Crystal; Symmetry; Case; Functional; Remark; Result
Li3YIn4(321) surface; Im-3m; -; r²SCAN+rVV10; -; surface energy 0.9 J/m2
GaAlAsP; Cc; -; r2SCAN; -; computed band gap 1.8 eV
strontium metasilicate(10-1) surface; P-1; -; r2SCAN; -; surface energy 0.8 J/m2
InGeCl3; R3c; -; HSE06 with spin-orbit coupling; -; "density-of-states mass of the n side's electrons 3.89 mₑ; computed excess of its least direct gap over that gap 0.05 eV"
magnesium nitride chloride; R-3m; -; r2SCAN; -; formation energy -1.4 eV/atom
GaAlSb2; R3m; -; Boltzmann equation in the hybrid HSE06; -; "share of the lattice thermal conductivity that is tunnelling between modes in HSE06 at 300 K 0.12 %; ratio of the best direction's lattice thermal conductivity to the worst's at 300 K by the Boltzmann equation in HSE06 1.05; lattice thermal conductivity in its worst direction at 300 K by the Boltzmann equation in HSE06 41.85 W/(m K); mean width of the phonons, as a share of their frequency, in HSE06 at 300 K 0.4 %; mean lattice thermal conductivity at 300 K by the Boltzmann equation in HSE06 43.38 W/(m K)"
MgCdSeS; P3m1; -; r²SCAN's bands fitted to HSE06's (with spin-orbit coupling); -; band gap of the bands used, in HSE06 with spin-orbit coupling 2.29 eV
Zr8C4N3; C2/m; -; r²SCAN+rVV10; -; "shear modulus 156 GPa; Young's modulus 381 GPa"
AsTeSe4; C2/m; -; vdW-DF-cx; -; volume 24 Å³/atom
Li2MgHfS4; I-4m2; -; Boltzmann equation in r²SCAN+rVV10; -; mean width of the phonons, as a share of their frequency, at 300 K by the Boltzmann equation in r2SCAN 13.90 %
InAsS3; Cmc21; -; HSEsol; -; "computed least direct gap 2.13 eV; computed band gap with spin-orbit coupling 1.44 eV; density 4.34 g/cm³; energy above competing phases 45 meV/atom"
Cs2HgGeTe4; I-42m; -; PBEsol, with the gap widened to HSE06's; -; "electronic permittivity with the gap widened to HSE06's 6.7; static permittivity with the gap widened to HSE06's 10.7"
Sc2N; I41/amd; -; r2SCAN; -; formation energy -1.4 eV/atom
tin diselenide; Pa-3; -; r2SCAN; -; bulk modulus 64 GPa
MgZn7O8; P3m1; gap: HSE06, wavelength: 532, thickness: 500; r²SCAN with independent particles and HSE06's gap, at 532 nm; -; "refractive index at 532 nm, if that lies below the direct gap 2.00; birefringence at 532 nm, if that lies below the direct gap 0.003"
KNdGeS4; P21; -; DD-r²SCANH; 4f levels left out; excess of the least direct gap over the band gap by DD-r2SCANH 0.15 eV
2H-aluminum nitride; -; -; G0W0 from r²SCAN; -; "computed least direct gap by G0W0 with spin-orbit coupling 6.40 eV; computed excess of the least direct gap over the band gap by G0W0 with spin-orbit coupling 0.00 eV"
HfZnAl2; P4/mmm; -; r²SCAN+rVV10; -; "ratio of the second-greatest to the greatest of the three principal plasma energies 0.94; share of sunlight that a flat surface absorbs 45 %; transmittance of daylight through a film 10 nm thick 18 %; plasmonic quality −ε1/ε2 at 633 nm 0.00; reflectance at 633 nm 50 %; contrast of the reflectance between polarisations at 633 nm 3 points"
B1 yttrium bismuthide; -; -; r²SCAN+rVV10; -; magnetic moment 0.0 μB/atom
Sc2Si3(131) surface; Fdd2; -; r2SCAN; -; surface energy 1.2 J/m2
Y5Mg4Ru4; I4/m; -; r2SCAN; -; phonon-limited resistivity at 300 K along the best direction in r2SCAN, with any correction for spin-orbit coupling 30.61 μΩ cm
inverse spinel magnesium gallate(210) surface; P4122; -; r2SCAN; -; surface energy 1.6 J/m2
CdZnGe2P4; I-4; temperature: 600, bands: hse06, doping: 19; Boltzmann transport at a constant relaxation time (r²SCAN's bands fitted to HSE06's, with spin-orbit coupling); -; "Seebeck coefficient with 10¹⁹ electrons per cm³ at 600 K from the bands alone -333 μV/K; conductivity mass with 10¹⁹ electrons per cm³ at 600 K 0.30 mₑ; complexity factor with 10¹⁹ electrons per cm³ at 600 K 3.3; peak power factor with electrons at 600 K for 10 fs 54.1 μW/(cm K²); peak power factor with electrons at 600 K for 10 fs along the best axis 62.5 μW/(cm K²); ratio of the best axis's peak power factor with electrons at 600 K to the worst axis's at that doping 1.5"
Hf5GaSn3; P63/mcm; -; r2SCAN; -; "density 11.78 g/cm³; energy above competing phases -57 meV/atom; cohesive energy 5.47 eV/atom; states at Fermi level 0.53 per eV per atom"
Zr5Ge2Bi2; Cmce; -; r²SCAN+rVV10; -; "plasma frequency along a 1.94 eV; plasma frequency along b 2.02 eV; plasma frequency along c 1.82 eV; highest plasma frequency of any direction 2.02 eV"
Y2Cu2O5; Pnma; -; r²SCAN+U; -; bulk modulus 117 GPa
Nb2WSi2; P4/mbm; -; r2SCAN; -; volume 15 Å³/atom
Mg2PN3; Cmc21; -; HSE06; -; computed least direct gap 5.78 eV
lithium cobalt arsenate; Pnma; -; r²SCAN+U; -; "largest atomic moment 2.61 μB; magnetisation 0.00 T; lead of parallel spins over the best other order -13 meV per magnetic atom"
NaInCl4; P2/c; temperature: 300, carriers: electrons, doping: 19; phonons at Γ and the response to a field (r²SCAN+rVV10); -; "static permittivity, as AMSET was given it 6.8; polar phonon's effective energy 25 meV"
BaZn2Sb2; Pnma; gap: HSE06, wavelength: 365, period: 100, width: 30, height: 150; PBEsol, with independent particles; -; "film's refractive index n at 365 nm 2.80; film's extinction coefficient k at 365 nm 3.27"
1T-germanium diiodide; -; carriers: electrons; PBEsol, with HSE06's band energies; -; "acoustic phonons' share of the electrons' resistance, to the nearest 5% 5 %; electrons' density-of-states mass on HSE06's bands 0.41 mₑ"